Calculated properties

| compound | space group | functional | remark | SiN–SiP mixing energy (Pnnm endmembers as reference) [meV/atom] |
|---|---|---|---|---|
| Si₂PN | P2/m | SCAN | doubtful: it includes the strain energy of another functional's geometry | 259.1 |
| Si₈P₇N | Cm | r2SCAN0 | doubtful: it includes the strain energy of another functional's geometry | 85.24 |